Computed values

Se8Te3O (space group C2); rev-vdW-DF2; reflectance at 589 nm 57.52 %; n at 589 nm 4.537; 589 nm extinction coefficient 3.472; n at 193 nm 1.277; 193 nm extinction coefficient 1.248
tetragonal Pd6YSb (space group P4/mmm), In_Sb, 1/4 substitution; r²SCAN; energy of substitution -0.8 eV
Hf2NbCN2 (space group I4mm), Ti substituting for Hf (next to 4 C and 2 N), 1 in 10; GGA-PBEsol; DOS within ~0.4 eV of EF 0.306 states/eV per atom
monoclinic Sn5Si3Ge2 (space group Cm); r²SCAN; V/N 28 Å^3/atom
hexagonal InCu2Mg (space group P63/mmc), Mg_Cu×, 32-atom supercell; r²SCAN; DOS within ~0.4 eV of EF 0.269 states/eV per atom
trigonal Al2NbTi5C4 (space group P-3m1); r²SCAN; cell length a 3.088 angstrom; length of lattice vector c 18.68 angstrom
monoclinic PtBaO3 (space group C2/m); HSE (remark: doubtful: it includes the strain energy of another functional's geometry); ΔEf -1.6 eV atom⁻¹
hexagonal Ga3AuPd2Mg3 (space group P-62m), V_Ga×, 27-atom supercell; r²SCAN; mean radial shift ⟨Δr⟩ of the defect's first neighbours (negative if inward) -0.009 angstrom; largest atomic shift in the host crystal 0.200 angstrom
(001) orthorhombic Ga2PtZr surface (space group Pnma), 14.8 Å thick; r²SCAN; E_surf 1.9 J/m^2
orthorhombic CuV12Ge3 (space group Pmmm); GGA-PBEsol; DOS within ~0.4 eV of EF 1.285 states/eV per atom
hexagonal Zr5Sb3Se (space group P63/mcm), As_Sb, 1/12 substitution; GGA-PBEsol; DOS within ~0.4 eV of EF 0.578 states/eV per atom
tetragonal AlNiHf4 (space group P4/mcc), V_Hf×, 24-atom supercell; mBEEF; DOS within ~0.4 eV of EF 1.044 states/eV per atom
monoclinic NbTi2Te6 (space group C2/m); HSE06+D3(BJ); DOS within ~0.4 eV of EF 0.418 states/eV per atom
tetragonal CuPdAsO (space group P4/nmm); GGA-PBEsol; lowest zone-center optical phonon frequency (negative if imaginary) 23.08 cm-1
Cu2HfSe3 (space group P21/m), sheet, 1 layer; HISS+SOC; effective mass of electrons 0.35 m0
tetragonal Cu4Sr2GeAs3 (space group P-4m2), V_Sr×, 30 atoms per supercell, pure elements as reference; N12 (remark: doubtful: it includes the strain energy of another functional's geometry); energy of formation 3.5 eV